Compound, Space group, System, Theory, Remark, Formation energy [eV]
PdNi3GeSi3, R3, "neutral Pd-on-Ni antisite, 32-atom cell, from the pure elements", GGA-PBEsol, -, 0.1
antiperovskite Co3PdN, -, "neutral interstitial H, 35 atoms per supercell, pure elements as reference", vdW-DF-cx, doubtful: it includes the strain energy of another functional's geometry, -0.2
Hf2 Rh1 Ti3, "R-3m, no. 166", "neutral Hf-site vacancy, 24 atoms per supercell, pure elements as reference", PET-OMAD-S (machine-learned potential), -, 2.9
Ca2Ag3AlSn4, P-4m2, "neutral Ag interstitial, 30-atom cell, from the pure elements", r²SCAN+rVV10, -, 1.4
Al9 Cu2 Pt4, "P-1, no. 2", "neutral Cu on the Pt site (next to 8 Al, 1 Cu and 2 Pt), 30 atoms per supercell, pure elements as reference", r2SCAN meta-GGA, -, 2.2
Ga6P4AsSb, Pm, "neutral Sb-on-P antisite (site 1 of 4), 24-atom cell, from the pure elements", PET-MAD-S 1.6+D3(BJ) (machine-learned potential), -, 1.0
Nb1 O12 Ti5, "C2/m, no. 12", "neutral Ti-site vacancy (site 3 of 3), 36 atoms per supercell, pure elements as reference", GGA-PBEsol, -, 9.5
Al1 Mg1 Rh2, "Fm-3m, no. 225", "neutral interstitial C, 32 atoms per supercell, pure elements as reference", HSE06 hybrid DFT, doubtful: it includes the strain energy of another functional's geometry, 3.0
Co1 La1 Ni1, "P-6m2, no. 187", "neutral Ni on the Co site, 24 atoms per supercell, pure elements as reference", GGA-PBEsol, -, -0.6
Cu1 In5 S4 Se4, "P-42m, no. 111", "neutral Se on the In site (next to 4 Se), 28 atoms per supercell, pure elements as reference", HSE06 hybrid DFT, doubtful: it includes the strain energy of another functional's geometry, 3.4
PtNi3Zn4, Pmmm, "neutral Ni vacancy (next to 2 Ni, 2 Pt and 8 Zn), 32-atom cell, from the pure elements", MACE-MPA-0 (machine-learned potential), -, 0.9
La3YSb4, Cmmm, "neutral He interstitial, 32-atom cell, from the pure elements", GGA-PBEsol, -, 1.2
Al1 Ga3 N2 P2, "P1, no. 1", "neutral P-site vacancy (site 4 of 4), 32 atoms per supercell, pure elements as reference", PET-MAD-S 1.6 (machine-learned potential), -, 2.2
In1 Mg2 Pt1 Sr1, "I4mm, no. 107", "neutral In on the Pt site, 25 atoms per supercell, pure elements as reference", SevenNet-l3i5 (machine-learned potential), -, 1.6
Al2B5N7, Cm, "neutral N vacancy (site 4 of 4), 42-atom cell, from the pure elements", MACE-MPA-0 (machine-learned potential), doubtful: it includes the strain energy of another functional's geometry, 6.5
In7As6Sb, P1, "neutral In vacancy (site 1 of 7), 28-atom cell, from the pure elements", GGA-PBEsol, -, 2.8
Sn5HgSe6, C2/m, "neutral Sn vacancy (site 1 of 3), 36-atom cell, from the pure elements", DFT-LDA, -, 0.6
CaPt7Sb2P2, I4/mmm, "neutral P vacancy, 24-atom cell, from the pure elements", GGA-PBEsol, -, 3.3
Al4 Nb2 Y1, "I4/mmm, no. 139", "neutral Al on the Nb site, 28 atoms per supercell, pure elements as reference", HSE06 hybrid DFT, doubtful: it includes the strain energy of another functional's geometry, 0.7
In1 Ir1 O4, "P2_1/c, no. 14", "neutral interstitial Li, 24 atoms per supercell, pure elements as reference", MS0, doubtful: it includes the strain energy of another functional's geometry, -2.4
Ir1 Pt1 Sr6, "P-31c, no. 163", "neutral Pt on the Ir site, 32 atoms per supercell, pure elements as reference", DFT-LDA, doubtful: it includes the strain energy of another functional's geometry, -1.6
CeC3O6H3, "R3m, no. 160", "neutral H-site vacancy, 26 atoms per supercell, pure elements as reference", OFR2, doubtful: it includes the strain energy of another functional's geometry, 1.9
BaMg6Zn4, P-6m2, "neutral Mg-on-Zn antisite (8-fold site), 33-atom cell, from the pure elements", GGA-PBEsol, -, 0.5
Al6 Ga1 N3 P4, "R3m, no. 160", "neutral P on the N site (next to 3 Al and 1 Ga), 42 atoms per supercell, pure elements as reference", HSE06 hybrid DFT, doubtful: it includes the strain energy of another functional's geometry, -0.5
Ga1 In1 S2, "P6_3mc, no. 186", "neutral In on the Ga site, 32 atoms per supercell, pure elements as reference", MACE-MPA-0+D3(BJ) (machine-learned potential), -, 0.2
Ba1 Mg11 Zn1, "P-1, no. 2", "neutral Mg-site vacancy (next to 2 Ba, 9 Mg and 1 Zn), 26 atoms per supercell, pure elements as reference", MACE-MPA-0 (machine-learned potential), -, 0.8
Ge9 Sn7, "P3m1, no. 156", "neutral Sn-site vacancy (site 7 of 7), germanium-rich, 48 atoms/cell", PET-OMat-S (machine-learned potential), -, 1.8
La8 Pt2 Ru3, "P-1, no. 2", "neutral Pt on the La site (site 2 of 4), 26 atoms per supercell, pure elements as reference", rev-vdW-DF2, doubtful: it includes the strain energy of another functional's geometry, 1.5
Cu4 Ir1 Ta1, "F-43m, no. 216", "neutral Ta on the Ir site, 24 atoms per supercell, pure elements as reference", GGA-PBEsol, -, 1.5
SOD-ZnO, -, "neutral native O interstitial, zinc-rich, 24 atoms/cell", revTPSS, doubtful: it includes the strain energy of another functional's geometry, 4.1
In4TeSe2S, Pm, "neutral O interstitial, 32-atom cell, from the pure elements", r²SCAN+D3(BJ), -, -1.7
Pt2S2SeTe, Cm, "neutral Se-on-Te antisite (site 2 of 2), 36-atom cell, from the pure elements", r²SCAN+rVV10, -, -0.1